Computed values

We ran PBE0-D3(BJ)/SMD//B3LYP-D4 with no outer waters on the aqueous conversion of [Ga(C6H19N4)(OH)(H2O)2]³⁺ (octahedral, singlet, ligand bound by 3 amine N, protonated at amine N) to [Ga(C6H18N4)(H2O)2]³⁺ (octahedral, singlet, ligand bound by 4 amine N) (balanced by liquid water; ligand, in any protonation state: triethylenetetramine) (remark: not checked against measurements) and found that its standard free energy change ΔG° at 25 °C is -0.1 kJ/mol.

We ran ωB97M-V/SMD//B3LYP-D4 with 12 explicit outer waters and a learned potential's vibrations on the aqueous conversion of [Sr(H3SiO4)(OH)(H2O)5] (square antiprismatic, singlet, ligand bound by 1 O and 1 OH, protonated at O ×2 and coordinated O) to [Sr(H3SiO4)(OH)(H2O)5] (capped trigonal prismatic, singlet, ligand bound by 1 O, protonated at O ×3) (ligand, in any protonation state: silicate) (remark: not checked against measurements; unsure by about 10 kJ/mol) and found that its standard free energy change ΔG° at 25 °C is 30.0 kJ/mol.